First-principles data

Formula, Space group, Theory, Formation energy per atom [eV per atom]
Ba2La2NbAs5, No. 11, DFT-r2SCAN, -1.37